Simulation summary

[DD-PBE0 on HSE06 geometries] 4H-SiC (P63mc), Al on Si's site next to a vacancy of C, 4H polytype, charge -2, spin 1/2, on the hexagonal site of Si and the quasi-cubic site of C, about Cs symmetry, nucleus: Si with 3 C at 1.90 to 1.94 Å, with the most spin, mean of 2 alike: integrated spin magnetization in the atom's Voronoi volume = 0.239 electrons
[r2SCAN+rVV10] CH3-functionalized a-SiO2 with 4.1 Si-CH3 sites per nm², C atom (in C3H6O2; bonded to 2 H and 2 C) of reacted EtCOOH (turned into C4H9O2 (with CH3 from the slab, on Si)), at a coverage of 0.69/nm² (remark: one small patch, and a learned potential made the glass; other products may be lower): d_min(C–H) = 1.09 angstrom, C-H bond length (max) = 1.10 angstrom, shortest C-C bond distance = 1.52 angstrom, longest C–C bond length = 1.53 angstrom, height h above the top non-H atom of the adsorbate-free slab = 0.8 angstrom
[HSE06 on r2SCAN geometries] a-InGaZnO4 at a low density of 5.53 g/cm³, O atom (bonded to 2 In and 2 Zn; 2.98 Å from the defect) at interstitial H (charge -1; as H on metal; nearest metals Zn at 1.7 Å, Zn at 1.9 Å, Zn at 2.1 Å, Ga at 2.7 Å and Zn at 2.7 Å) (remark: such values missed their lab check; a learned potential made the glass; usually not the lowest form at this charge): ¹⁷O C_Q = 3.84 MHz
[PBEsol on r2SCAN geometries] Rh (Fm-3m), Au on Rh's site at the coherent twin boundary on (111) (remark: not checked against measurements): E_seg at the site nearest the fault plane, negative for binding = -0.015 eV